| formula | space group | method | remark | result |
|---|---|---|---|---|
| Zn2GaO3F | P41 | HSE06 | - | theoretical Eg (direct) 3.58 eV |
| monoclinic CsTb5S8 | C2/m, no. 12 | HSE06 | 4f levels left out | theoretical Eg (direct) 3.10 eV; theoretical Eg^SOC 2.94 eV |
| rhombohedral ordered CoSb2.25As0.75 | R-3, no. 148 | HSE06 | - | theoretical Eg (direct) 0.72 eV |
| tetragonal H4Si3O4 | I-42d, no. 122 | HSE06 | - | theoretical Eg (direct) 7.05 eV |